Computed values

[hybrid DFT (HSE06)] tetragonal ZrSiO4 [I41/amd], Ru_i defect, with the pure elements as reservoirs (remark: a lower state may be missing; a hybrid suits this metal reservoir poorly; not checked against measurements): defect formation energy ΔH_D,q (q = 0, E_F = E_V) = 6.01 eV, defect formation energy ΔH_D,q (q = -2, E_F = E_V) = 16.16 eV
[HSE06 (relaxed in HSE06) + transition-state theory with r2SCAN prefactors] interstitial H in amorphous In-Hf-Zn oxide (In:Hf:Zn = 3:1:2), 145-atom sample no. 1 (remark: a learned potential made the glass; the activation energy is too high, to judge by measurements on In-Ga-Zn oxides): defect diffusivity at 100 °C in charge state +1, as log10(D in cm²/s) = -17.2, defect diffusivity at 200 °C in charge state +1, as log10(D in cm²/s) = -14.0, defect diffusivity at 300 °C in charge state +1, as log10(D in cm²/s) = -11.9, defect diffusivity at 400 °C in charge state +1, as log10(D in cm²/s) = -10.4
[r2SCAN+rVV10 on r2SCAN geometries] excess Au atom in non-crystalline Al2O3, charge +3, Fermi level at mid-gap, mean over cells' lowest sites (remark: not checked against measurements; a learned potential made the glass): formation energy in the Au-rich limit (bulk Au reference) = 6.51 eV, dissolution energy with respect to a free Au atom = 2.69 eV
[DFT (r2SCAN)] amorphous multicomponent oxide with In, Ga and Zn cations in a mole ratio of 5:1:3, O atom (bonded to 4 In; 3.70 Å from the defect) at interstitial H (charge +1; as a hydroxyl; nearest metals Ga at 2.5 Å, In at 2.6 Å, In at 2.6 Å, In at 2.9 Å and In at 3.1 Å) (remark: such values missed their lab check; a learned potential made the glass): ¹⁷O C_Q = 1.52 MHz, η (EFG) = 0.12
[r2SCAN ΔSCF on r2SCAN+rVV10 geometries] pristine GaN(10-10), Cl atom (bonded to Cl) of intact adsorbed Cl2, coverage 1.01 per nm² (remark: its lab check passed, but had no case like this; at best metastable, as a reacted form is lower; less sure, as electrons probably drifted into a level that the hole pulls down): Cl 2p3/2 BE (vs. E_vac of the adsorbate-free surface, one-point calibration to experiment) = 202.46 eV
[r2SCAN+rVV10 on rescaled r2SCAN geometries] cubic OsAl [Pm-3m], I_i defect, I takes a site of Al and pushes that atom out, under 1 bar of I2, if no compound forms (remark: not checked against measurements; the lowest interstitial has a host atom off its site, which may take a high barrier to reach; the small cell strains the interstitial, raising its energy): common logarithm of the equilibrium I-to-host atom ratio in solid solution at 100 °C = -142.5, common logarithm of the equilibrium I-to-host atom ratio in solid solution at 400 °C = -81.0, common logarithm of the equilibrium I-to-host atom ratio in solid solution at 800 °C = -52.4
[DD-r2SCAN] C [Fd-3m], Na on C's site, net spin 3 μB at charge 0 and 2 μB at charge -1 (remark: the spin is unsure; such values missed their lab check): Franck–Condon energy E_FC in final charge state 0, from the ground-state geometry of initial charge state -1 = 0.11 eV, Huang-Rhys parameter for charge state 0, from the relaxed geometry of charge state -1 = 4.4, ħΩ (charge 0, 0/-1 configuration coordinate) = 24 meV, Franck–Condon energy E_FC in final charge state -1, from the ground-state geometry of initial charge state 0 = 0.19 eV, Huang-Rhys parameter for charge state -1, from the relaxed geometry of charge state 0 = 5.1, ħΩ (charge -1, 0/-1 configuration coordinate) = 37 meV
[r2SCAN+rVV10] α-cristobalite SiO2(101) with 4.9 single silanols per nm², band of the symmetric Ga-C stretch of CH3 bonded to Ga (mixed with the Ga-O stretch of O bonded to Ga and Si; motion of the slab's own bonds; 2 modes per cell) at the reacting site after the step O-H* + GaMe3 → O-GaMe2* + CH4, 1.6 nm² cell (remark: the product may have lower forms): bond length averaged over the stretching bonds = 1.946 Å, Cartesian IFC between the bonded atoms in the bond direction = 12.8 eV/Å²
[hybrid DFT (HSE06)] stibnite Sb2S3, N_i defect, with the pure elements as reservoirs (remark: a lower state may be missing; an unsure finite-size correction; not checked against measurements): defect formation energy ΔH_D,q (q = +5, E_F = E_V) = 0.06 eV
[DFT (r2SCAN)] amorphous multicomponent oxide with In, Ga and Zn cations in a mole ratio of 1:2:1, O atom (bonded to 1 In, 1 Ga and 1 Zn; 2.67 Å from the defect) at an O vacancy (charge 0; the missing O was bonded to 1 In and 2 Ga; nearest metals Ga at 1.6 Å, In at 1.9 Å, Ga at 2.4 Å, Zn at 2.8 Å and In at 3.6 Å) (remark: such values missed their lab check; a learned potential made the glass): ¹⁷O C_Q = 2.86 MHz, η (EFG) = 0.79
[r2SCAN+rVV10] layered hexagonal Al0.75Sc0.25N, held flat, with Si substituted on 6.25% of cation sites and 2.08% of cation sites left vacant for charge compensation, clamped to the wurtzite phase's (0001) plane at -1% biaxial strain, one quasi-random Al32Sc12Si3N48 cell: CN_eff(Al) = 3.4, d_mean(Al), bond length = 1.826 Å, CN_eff(Sc) = 4.2, d_mean(Sc), bond length = 2.023 Å, CN_eff(Si) = 3.3, d_mean(Si), bond length = 1.686 Å
[RPBE on r2SCAN geometries] cubic NiSi2 [Fm-3m], Ga in solid solution, rich limits set by the pure elements or spontaneous vacancies, ignoring other compounds (remark: not checked against measurements): Ni-rich equilibrium activation enthalpy of interstitial diffusion, with its most stable site as the zero of energy = 5.46 eV, Si-rich equilibrium activation enthalpy of interstitial diffusion, with its most stable site as the zero of energy = 4.99 eV
[RPBE] Li diffusion along the Σ5 (310)[001] symmetric tilt grain boundary in fcc Rh (remark: the same calculation in r2SCAN missed its lab check; may depend on the cell's width): total activation energy for diffusion along [001] = 1.85 eV, total activation energy for diffusion along [1-30] = 1.40 eV, activation energy in the easiest direction minus the bulk value = -1.82 eV, activation enthalpy of s·δ·D_gb relative to volume diffusion, lowest-energy direction = -2.14 eV
[HSE06 on r2SCAN+rVV10 geometries] scandium-doped HfO2 in the polar Pca2_1 phase, Sc on 6.25% of cation sites with compensating V_O on 1.56% of O sites, (111) film at 0% biaxial strain, one quasi-random Hf30Sc2O63 cell, lowest unconstrained path found for polarization reversal in 32 formula units: computed energy band gap (at the transition state) = 5.13 eV
[harmonic transition-state theory on r2SCAN+rVV10//rev-vdW-DF2] reaction tmm* → CH2C(CH)CH2* + H* on Al/Ru-terminated RuAl(110), tmm: trimethylenemethane (remark: the same calculation in rev-vdW-DF2 missed its lab check on barriers; the slab's lower magnetic state isn't used): log₁₀ of the forward rate constant k_f (s⁻¹) at 200 °C = 10.1, log₁₀ of the forward rate constant k_f (s⁻¹) at 300 °C = 10.6, log₁₀ of the forward rate constant k_f (s⁻¹) at 400 °C = 10.9, log10 of the backward rate constant in site⁻¹ s⁻¹ at 300 °C and unit coverages = 7.7
[hybrid DFT (HSE06)] monoclinic BiSbTe3 [P2/m], Mo_Bi defect, an ordered alloy (remark: this method missed its lab check): stable dopant charge state q (the only one) = 0.00 e
[r2SCAN+rVV10] amorphous Si3N4 with 4.3 F and 4.3 NH per nm², etch step (*N)2(*NH)SiF + HF(g) → (*N)(*NH)SiF2 + *NH (HF breaking the Si-N back bond (to *N)), at the Si that starts bonded to F at 1.59, N at 1.69, N at 1.80 and N at 1.84 Å, whose 1.80 Å bond breaks, 1.16 nm² cell (remark: one patch of a glass that a learned potential made; one site of one small amorphous model; the surface is metastable, as it has a lower form): Si-F distance at the transition state (a bond that the reaction forms) = 2.04 Å, N-H distance at the transition state (a bond that the reaction forms) = 1.23 Å, scissile F–H bond length in the transition structure = 1.21 Å, scissile Si–N bond length in the transition structure = 2.00 Å, lower limit of the transition-state imaginary vibrational frequency = 652 cm-1
[BEEF-vdW on rev-vdW-DF2 geometries] bare tetragonal SrTiO3(001), TiO2-ended, ordered monolayer of the amine C6H7N (R-NH2 → RNH2*, R = phenyl), 2.2 molecules per nm², 2 per cell (remark: this kind of calculation missed its lab check; such changes were mostly too negative): ΔWF upon coating (vacuum-level offset, band bending not included) = -1.27 eV
[rev-vdW-DF2] the reaction Ru(acac)2(CO)2* → Ru(CH3C(O)CHC(CH2)O)(acac)(CO)2* + H* on Ru(10-15), acac: acetylacetonate (remark: the barrier may be far too high, as the path may not begin at the reactant's lowest pose): E_ZPE(TS) − E_ZPE(IS) = -0.19 eV
[DD-r2SCAN] monoclinic ZrO2, (Al_Zr–Ta_Zr) defect complex, in its lowest form at each charge (remark: not checked against measurements): P_min (q = 0), lowest principal value of the elastic dipole tensor P_ij (P > 0 for expansion) = -21.4 eV, P_2 (q = 0), elastic dipole tensor eigenvalue with P_1 ≤ P_2 ≤ P_3 (positive for expansion) = -13.0 eV, largest principal value of the elastic dipole tensor in charge state 0 (positive for lattice expansion) = -6.4 eV
[HSE06 ΔSCF on r2SCAN geometries] amorphous In-Ga mixed oxide with a molar In-to-Ga ratio of 1:5, O atom (neighbours Ga at 1.85 Å (which has 4 O), Ga at 1.87 Å (4 O), In at 2.19 Å (6 O)), defect-free, quenched sample 5 (remark: not checked against measurements; a learned potential made the glass): ΔE_B(O 1s) with respect to the pristine-film O average = 0.11 eV
[optB88-vdW//rev-vdW-DF2] SiH3Cl* dissociation to SiH2Cl* and H* on CH3-precovered (10.3 nm⁻²), Si-terminated C54-TiSi2(111), 1.36 nm² cell (remark: the same calculation in rev-vdW-DF2 missed its lab check on clean surfaces' barriers; the layer has a lower arrangement that the search missed; the surface itself rearranges; counts from the reactant's rearranged layer; the top may be too high, as its layer is in a higher form than the reactant's; may include a further rebuilding of the surface; the barrier may be too low, as DFT didn't follow the whole path): apparent activation barrier, referenced to the gas-phase reactant = 1.79 eV
[DD-r2SCAN + one-dimensional multiphonon theory with HSE06 coupling] HfZrO4 [Pc], S_O defect, on the O site with 2 Hf + 2 Zr neighbours at a mean 2.19 Å, net spin 1 μB at charge +5 and 0 μB at charge +4, in a metastable form at charge +4 (remark: it has rearranged away from the named sites; one charge is never the lowest (negative U); an unsure charge correction; one vibration describes it poorly; a lower structure may be missing; the host also self-traps holes; the repulsion is overstated; such values missed their lab check badly, and real capture can be far faster): hole capture cross-section σ_p at 300 K via direct multiphonon emission, defect charge q = +4 before capture = 1.9e-20 cm²
[HISS + transition-state theory with r2SCAN prefactors] interstitial O in amorphous In-Ga-Zn oxide (In:Ga:Zn = 2:1:3), mean over sites (remark: a learned potential made the glass; not checked against measurements; it may sooner change its charge at most sites; a lower hop is often missed): log10 Γ for the lowest-barrier hop of the O–O bond onto a different pair of O, Γ in s⁻¹, q = 0, 100 °C = -11.7, log10 Γ for the lowest-barrier hop of the O–O bond onto a different pair of O, Γ in s⁻¹, q = 0, 250 °C = -4.5, log10 Γ for the lowest-barrier hop of the O–O bond onto a different pair of O, Γ in s⁻¹, q = 0, 400 °C = -0.5
[harmonic transition-state theory on r2SCAN+rVV10//rev-vdW-DF2] reaction Ni(CH2CHCH2)* → Ni(CH2CCH2)* + H* on Ni-terminated δ-Ni2Si(100) (axes b < a < c) precovered with 8.6 SiCl per nm², 1.05 nm² cell (remark: the same calculation in rev-vdW-DF2 missed its lab check on clean surfaces' barriers; the layer rearranges into a lower form than its reference; the layer has a lower arrangement that the search missed; counts from the reactant's rearranged layer; the top may be too high, as its layer is in a higher form than the reactant's; a lower path may have been missed; no saddle, and the path may rise further): log₁₀ of the forward rate constant k_f (s⁻¹) at 200 °C = -17.4, log₁₀ of the forward rate constant k_f (s⁻¹) at 300 °C = -12.3, log₁₀ of the forward rate constant k_f (s⁻¹) at 400 °C = -8.7
[DFT (r2SCAN)] anatase (TiO2), Sc_Ti defect, net spin 1 μB at charge 0 and 0 μB at charge -1 (remark: the same atoms are lower as another defect; such barriers missed their lab check, and real ones can be far lower): electron capture barrier E_b (classical, CCD, initial charge state q = 0) = 0.31 eV
[hybrid DFT (HSE06)] 4H-SiC [P63mc], As on Si's site next to Si on C's site, 4H polytype, charge 0, spin 1/2, on the hexagonal site of C and the quasi-cubic site of Si, about Cs symmetry, nucleus: C with 4 Si at 1.89 Å, 3.56 Å from the atom with the most spin, mean of 2 alike (remark: this charge is never the stable one): principal ¹³C hyperfine coupling constant of smallest magnitude = 26.4 MHz, principal ¹³C hyperfine coupling constant of intermediate magnitude = 26.4 MHz, principal ¹³C hyperfine coupling constant of largest magnitude = 27.0 MHz, core-polarization contribution to the ¹³C isotropic hyperfine coupling constant = 0.68 MHz
[DFT (r2SCAN)] amorphous Ga-Zn oxide (Ga:Zn = 5:1), Ga atom (bonded to 4 O; 2.85 Å from the defect) at interstitial H (charge -1; as H on metal; nearest metals Zn at 1.6 Å, Ga at 1.8 Å, Ga at 2.7 Å, Ga at 2.8 Å and Ga at 2.8 Å) (remark: not checked against measurements; a learned potential made the glass; usually not the lowest form at this charge; without the cell's charged background, about 0.2 eV higher per unit of positive charge; with the core hole its sign may differ): initial-state gallium 1s core-electron binding energy minus its mean value in the film without defects = -0.02 eV, initial-state Ga 1s core-level binding energy shift relative to the same atom in the defect-free structure = -0.07 eV
[DFT (r2SCAN)] amorphous multicomponent oxide with In, Ga and Zn cations in a mole ratio of 1:1:2, O atom (bonded to 1 In and 2 Zn; 3.25 Å from the defect) at an O vacancy (charge 0; the missing O was bonded to 1 In, 1 Ga and 2 Zn; nearest metals Zn at 1.8 Å, In at 1.9 Å, Zn at 1.9 Å, Ga at 2.5 Å and Zn at 3.4 Å) (remark: such values missed their lab check; a learned potential made the glass): ¹⁷O C_Q = 4.42 MHz, η (EFG) = 0.59
[DFT (r2SCAN)] Al-site Mg at the Σ11 (113) symmetric grain boundary ([1-10] tilt axis) of L12-type Al3Sc, one solute atom per 1.11 nm² (remark: not checked against measurements): min E_seg vs. substitutional solute in bulk Al3Sc (E_seg < 0: segregation favored) = -0.16 eV
[r2SCAN on HSE06 geometries] alpha-Al2O3, (C_O–Mg_Al) defect complex, charge 0, spin 1/2, about C1 symmetry, nucleus: Mg with 5 O at 1.94 to 2.17 Å, part of the defect, 2.44 Å from the atom with the most spin (remark: the isotropic part lacks core polarization): isotropic HFCC of magnesium-25 = -1.76 MHz, ²⁵Mg axial hyperfine parameter b (A∥ = a + 2b) = -0.99 MHz
[r2SCAN+rVV10//rev-vdW-DF2] solid C6H18AsCl2NSi2 (SMILES C[Si](C)(C)N([As](Cl)Cl)[Si](C)(C)C), molecular crystal, space group P-1, 2 formula units per primitive cell (remark: the same calculation in rev-vdW-DF2 missed its lab check on differences between like compounds): E_sub (no ZPE or thermal corrections) = 94.1 kJ mol⁻¹, ΔH_sub(298 K) = 90.5 kJ mol⁻¹